First-principles data

We ran rev-vdW-DF2 on GaP (space group P-6m2) and found that its B_0 is 41 GPa. Experimentally, GaP (zincblende, F-43m) has a bulk modulus of 88 GPa.
When Al5InP6 (space group Pmm2) is calculated with DFT-r2SCAN, the B_0 is 87 GPa.
We ran CHGNet 0.3.0 (machine-learned potential) on Mn3LiNaO6 (space group C2) and found that its B_0 is 65 GPa.
When AlCu2Ag (space group Fm-3m) is calculated with DFT-PBEsol, the B_0 is 138 GPa.
When Ga3P2As (space group P3m1) (constrained to the In3P2As lattice) is calculated with r2SCAN+rVV10, the B_0 is 21 GPa.
We ran PET-OMat-S (machine-learned potential) on CoCr2MnB2 (space group Cm) and found that its B_0 is 252 GPa.
When MoNbN2 (space group P-3m1) is calculated with PET-OMAD-S (machine-learned potential), the B_0 is 330 GPa.
We ran PET-OMat-S (machine-learned potential) on HfCs2PCl (space group P-6m2) and found that its B_0 is 27 GPa.